DFT results

rigid-ion Morse (force field) predicts that orthorhombic ordered Ba0.5Sr0.5Zr0.5Ti0.5O3 (space group Pmmm, No. 47) (remark: doubtful: the cell and its end members may not have kept one structure) has an energy relative to the composition-weighted average of Ba2ZrTiO6 and Sr2ZrTiO6 in their P4/mmm forms of 1.152 meV per atom.